First-principles data

According to r²SCAN, interstitial B at the coincidence interface of tetragonal MoSi2(110) with β-Si3N4(0001) (lowest-energy interstitial position, area per solute 0.53 nm², commensurate at 3:1 surface cells, twist angle of 29.9°, in-plane strains of 3.1% and 2.8% in Si₃N₄) (remark: not checked against measurements; an idealized interface, with no sites tried inside the Si3N4) has a ΔE for moving the solute from an interstitial site in bulk MoSi₂ to the segregation site (negative = downhill) of -2.95 eV.

According to r²SCAN, interstitial B at the metastable form of the coincidence interface of tetragonal MoSi2(110) with O-terminated α-quartz SiO2(0001) (1.59 nm² of interface per solute atom, surface cell ratio 9:7, relative rotation 19°, residual SiO₂ strain 4.4% / 4%) (remark: not checked against measurements; an idealized interface, with no sites tried inside the SiO2; the partner has distorted; the clean interface may be only metastable; the host has moments that may be an artifact) has an interstitial segregation energy from bulk MoSi₂ at the lowest-energy segregation site (negative if exothermic) of -2.08 eV.